Calculated properties

| formula | symmetry | system | method | result | experimental value |
|---|---|---|---|---|---|
| wurtzite zinc telluride | P6_3mc | - | DFT (LDA) | hole conductivity effective mass (directional harmonic mean) 0.192 m_e | ZnTe (F-43m): hole mass = 0.6 m_e (300 K) |
| Nb2C | P-3m1 | +2.4% shear strain between [1-100] and [11-20] | DFT (r2SCAN) | near-Fermi-level density of states (DOS, window half-width ≈ 0.2 eV) 0.331 states/eV per atom; mean Fermi speed 3.328 10⁵ m/s; strain energy 3.548 meV/atom; shear stress 3.303 GPa | - |
| VSrF6 | Fm-3m | - | DFT (PBEsol) | near-Fermi-level density of states (DOS, window half-width ≈ 0.2 eV) 0.986 states/eV per atom; spin polarization near the Fermi level 100 %; Voigt–Reuss–Hill shear modulus 19.69 GPa; Hill Young's modulus EH 52.61 GPa; elastic stiffness coefficient c11 138.2 GPa; elastic stiffness coefficient c12 10.94 GPa | - |
| BaNbP2 | R-3m | - | hybrid DFT (HSE06) | Debye temperature from elastic wave velocities 369.2 K | - |
| Sn4S6SeTe | R3m | +3.6% [11-20]/[0001] shear strain | WC | theoretical VBM–CBM gap 0.2 eV | - |
| Pd6MnV | P4/mmm | under 10 GPa | DFT (LDA) | theoretical VBM–CBM gap 0.0 eV | - |
| PdRuZr4 | P4/mmm | - | DFT (PBEsol) | near-Fermi-level density of states (DOS, window half-width ≈ 0.2 eV) 0.798 states/eV per atom | - |
| PtCo2FeN | P4/mmm | - | DFT (PBEsol) | near-Fermi-level density of states (DOS, window half-width ≈ 0.2 eV) 0.851 states/eV per atom; spin polarization near the Fermi level -59.07 %; highest spin moment of any atom 2.577 Bohr magnetons; E_MCA (positive: easy axis, negative: easy plane) -0.055 meV/atom; magnetocrystalline anisotropy energy density (positive for an easy axis) -0.825 MJ/m³; orbital magnetic moment of the most magnetic element 0.035 Bohr magnetons | - |